Calculations on the reaction Ru(EtCp)* + H2 → RuH* + EtCpH on amorphous Ta$_2$O$_5$ with 4.7 OH per nm² after the reaction O-H* + Ru(EtCp)(dmpd) → O-Ru(EtCp)* + Hdmpd (1.27 nm² cell) with rev-vdW-DF2//r2SCAN+rVV10 (remark: not checked against measurements; a structure isn't fully relaxed; one patch of a glass that a learned potential made; the precursor's own reaction is doubtful; the slab has a lower form) yield a reaction energy (from the separated reactants to the separated products) of 3.97 eV.
Calculations on the reaction Mo(CO)6 → Mo(CO)5* + CO at a full inhibitor layer of octylphosphonic acid (bound by OctPO3H2 → OctPO3H2*; 4.5 per nm²), less one molecule per cell, on amorphous Al$_2$O$_3$ surface bearing 7.2 OH groups per nm² (1.11 nm² cell) with ωB97M-V//r2SCAN+rVV10 (remark: not checked against measurements; a higher saddle may lie on the way; an unconfirmed saddle; one patch of a glass that a learned potential made; the reference layer relaxed to a lower form; the slab has a lower form) yield a transition-state energy (relative to the separated reactants) of 1.51 eV and an activation barrier (from the adsorbed state) of 2.20 eV.
With transition-state theory on rev-vdW-DF2//r2SCAN+rVV10, we obtain for the reaction HfCp2Me2 → HfC11H13* + CH3* (HfCp2Me2 = bis(cyclopentadienyl)dimethylhafnium) at a full inhibitor layer of acetylacetone (enol) (bound by Hacac → C5H7O2* + ½ H2; 2.7 per nm²), less one molecule per cell, on clean (111) facet of Cu (1.48 nm² cell, gas at 10 Pa) (remark: not checked against measurements; a lower path may exist; from a constrained structure, not a true saddle; the inhibitors move aside, over an unknown barrier; with estimated vibrations) a Arrhenius activation energy of the reaction from the adsorbed state (250 °C) of 1.04 eV, a log10 of the rate constant of the reaction from the adsorbed state in s⁻¹ (250 °C) of 2.1, a log10 of the reverse rate constant in s⁻¹ (250 °C) of 7.4 and a log10 of the forward rate per site in s⁻¹, ignoring the reverse reaction (250 °C) of -4.8.
Calculations on the reaction O-H* + Ru(EtCp)2 → O-Ru(EtCp)* + EtCpH (Ru(EtCp)2 = bis(ethylcyclopentadienyl)ruthenium) at a full inhibitor layer of benzotriazole (bound by benzotriazole + OH* → C6H4N3* + H2O; 2.1 per nm²), less one molecule per cell, on amorphous SiO$_2$ surface bearing 4.1 OH groups per nm² (1.45 nm² cell, gas at 10 Pa) with transition-state theory on r2SCAN+rVV10 (remark: not checked against measurements; one patch of a glass that a learned potential made; the reference layer relaxed to a lower form; the slab has a lower form; with estimated vibrations) yield a log10 of the prefactor of desorption of the gaseous product in s⁻¹ (250 °C) of 17.9.
With r2SCAN+rVV10, we obtain for the reaction RuO(μ-O)2* + H2 → RuH(OH)(μ-O)2* on Si(100)-(2×1), with one H on each dimer atom, carrying the product of RuO4 → RuO3* + O* (with further changes of bonds, opening one of the surface's Si-Si bonds, with one of its O inserted into a bond of the surface) (1.18 nm² cell) (remark: other bonds change too; the precursor's own reaction is doubtful; the reference surface relaxed to a lower form; the surface rearranged as it relaxed) a length of the new H-O bond in the product of 0.96 Å and a length of the new Ru-H bond in the product of 1.60 Å.
With rev-vdW-DF2//r2SCAN+rVV10, we obtain for the reaction MoCl5 → MoCl4* + Cl* at a full inhibitor layer of benzenethiol (bound by PhSH → C6H5S* + ½ H2; 2.0 per nm²), less one molecule per cell, on bare Mo(110) (1.54 nm² cell) (remark: not checked against measurements) a transition-state energy (relative to the separated reactants) of -6.38 eV and a reaction energy (from the separated reactants to the adsorbed products) of -6.60 eV.
Calculations on the reaction Ru(EtCp)2 → C14H17Ru* + H* (by C-H scission, on the surface's metal atoms; Ru(EtCp)2 = bis(ethylcyclopentadienyl)ruthenium) at a full inhibitor layer of (dimethylamino)trimethylsilane (bound by SiMe3(NMe2) → SiC3H9* + C2H6N*; 1.2 per nm²), less one molecule per cell, on W(110) surface covered by half a monolayer of oxygen on triply coordinated sites in a (2×1) pattern (1.70 nm² cell) with optB88-vdW//r2SCAN+rVV10 (remark: not checked against measurements) yield a transition-state energy (relative to the separated reactants) of -0.42 eV, an activation barrier (from the adsorbed state) of 0.91 eV, a shift of the transition-state energy by the inhibitor (inhibited less uninhibited surface, each at its best site) of -0.01 eV and a reaction energy (from the separated reactants to the adsorbed products) of -1.02 eV.
With transition-state theory on optB88-vdW//r2SCAN+rVV10, we obtain for the reaction O-H* + Hf(NEtMe)4 → O-Hf(NEtMe)3* + HNEtMe (Hf(NEtMe)4 = tetrakis(ethylmethylamido)hafnium) at a full inhibitor layer of ethanol (bound by EtOH + OH* → C2H5O* + H2O; 5.9 per nm²), less one molecule per cell, on amorphous HfO$_2$ surface bearing 6.7 OH groups per nm² (1.19 nm² cell, gas at 10 Pa) (remark: not checked against measurements; crowded by its periodic images; one patch of a glass that a learned potential made; with estimated vibrations) a log10 of the net rate per site in s⁻¹, ignoring competing reactions (150 °C) of -20.7, a log10 of the net rate per site in s⁻¹, ignoring competing reactions (250 °C) of -18.1 and a log10 of the net rate per site in s⁻¹, ignoring competing reactions (350 °C) of -16.3.